Calculated properties

α-cristobalite SiO2(101) slab terminated by single silanols at a coverage of 4.9 nm⁻², reaction O-H* + MoCl5 → O-MoCl4* + HCl at a full inhibitor layer of (dimethylamino)trimethylsilane (bound by SiMe3(NMe2) + H* → SiC3H9* + C2H7N; 2.5 per nm²), supercell area of 1.63 nm²
functional: r2SCAN+rVV10
transition-state Bader charge of the reacting O atom: -1.39 e
transition-state Bader charge of the reacting H atom: 0.47 e
transition-state Bader charge of the reacting Mo atom: 2.19 e
transition-state Bader charge of the reacting Cl atom: -0.40 e